Computed values

MnFeB₂ (space group No. 38) | HISS | density of states within about 0.2 eV of the Fermi energy 0.154 states/eV per atom | spin polarisation near the Fermi level 12.63 % | largest single-site spin moment (m_max) 3.231 μB